amorphous SiO2 with 4.1×10¹⁴ OH/cm², (1-ethyl-1,4-cyclohexadiene)(ethylbenzene)ruthenium adsorbed on a full inhibitor layer of butylphosphonic acid (bound by BuPO3H2 + OH* → PC4H10O3* + H2O; 3.4 per nm²), cell footprint 1.45 nm², gas pressure set to 10 Pa by transition-state theory on HSE06-D3(BJ)//r2SCAN+rVV10 (remark: not checked against measurements; one patch of a glass that a learned potential made; the slab has a lower form; with estimated vibrations) -> log₁₀ of the equilibrium fractional surface coverage of the undissociated molecule at 250 °C, reactions excluded -7.8